DFT results

1. Ta₂C (space group P-3m1, trigonal), O hopping between interstitial positions: r2SCAN+rVV10 on rescaled r2SCAN geometries (remark: not checked against measurements) E_m in the (001) plane (w/o ZPE) 1.84 eV, migration energy E_m within the (001) plane including r2SCAN ZPE 1.80 eV
2. V₂N (space group P-31m, trigonal), O hopping between interstitial positions: r2SCAN (remark: not checked against measurements) E_m in the (001) plane (w/o ZPE) 1.56 eV, energy barrier to diffusion parallel to the (001) plane including zero-point vibrational energy 1.53 eV